{"formula": "orthorhombic zinc indium sulfide", "sg": "No. 42", "xc": "DFT-LDA", "remark": "doubtful: it includes the strain energy of another functional's geometry", "energy relative to the I-4 order [meV/atom]": -0.432}
{"formula": "Cu2InGaSe4", "sg": "Ama2", "xc": "AM05", "remark": "doubtful: it includes the strain energy of another functional's geometry", "energy relative to the I-4 order [meV/atom]": 34.12}
{"formula": "tetragonal Ga2LiNaTe4", "sg": "No. 121", "xc": "MS2", "remark": "doubtful: it includes the strain energy of another functional's geometry", "energy relative to the I-4 order [meV/atom]": 43.57}
{"formula": "orthorhombic Ga2CuLiS4", "sg": "No. 39", "xc": "PET-OMat-S (machine-learned potential)", "energy relative to the I-4 order [meV/atom]": 41.34}
{"formula": "orthorhombic AlGaIn2N4", "sg": "No. 39", "xc": "GGA-PBEsol", "remark": "doubtful: it relaxed to a cell whose proportions differ from the given one's by over 8%", "energy relative to the I-4 order [meV/atom]": 8.963}
{"formula": "orthorhombic Sn2Ge5Si", "sg": "No. 42", "xc": "DFT-LDA", "energy relative to the I-4 order [meV/atom]": 21.64}
{"formula": "orthorhombic zinc thiogallate", "sg": "No. 39", "xc": "GGA-PBEsol", "energy relative to the I-4 order [meV/atom]": 13.69}
{"formula": "tetragonal Ag2MgSiS4", "sg": "No. 121", "xc": "MACE-MPA-0 (machine-learned potential)", "energy relative to the I-4 order [meV/atom]": 20.34}
{"formula": "orthorhombic Ga4NPAs2", "sg": "No. 40", "xc": "GGA-PBEsol", "energy relative to the I-4 order [meV/atom]": 3.132}
{"formula": "orthorhombic SnBe2SiN4", "sg": "No. 39", "xc": "vdW-DF", "remark": "doubtful: it includes the strain energy of another functional's geometry", "energy relative to the I-4 order [meV/atom]": 45.62}
{"formula": "orthorhombic CdAg2SiSe4", "sg": "No. 40", "xc": "GGA-PBEsol", "energy relative to the I-4 order [meV/atom]": 7.145}
{"formula": "orthorhombic Ag2MgSiTe4", "sg": "No. 40", "xc": "PBEsol+D3(BJ)", "remark": "doubtful: it includes the strain energy of another functional's geometry", "energy relative to the I-4 order [meV/atom]": 96.08}
{"formula": "tetragonal TiZrSrBaO6", "sg": "No. 85", "xc": "B3LYP", "remark": "doubtful: it includes the strain energy of another functional's geometry", "energy relative to the I-4 order [meV/atom]": -4.169}
{"formula": "ZnGa2Te4", "sg": "Aem2", "xc": "r²SCAN+D3(BJ)", "remark": "doubtful: it includes the strain energy of another functional's geometry", "energy relative to the I-4 order [meV/atom]": 9.259}
{"formula": "orthorhombic In4PAsSb2", "sg": "No. 39", "xc": "PBE0", "remark": "doubtful: it includes the strain energy of another functional's geometry", "energy relative to the I-4 order [meV/atom]": 1.577}
{"formula": "orthorhombic AlGaAg2S4", "sg": "No. 42", "xc": "HSEsol", "remark": "doubtful: it includes the strain energy of another functional's geometry", "energy relative to the I-4 order [meV/atom]": 35.11}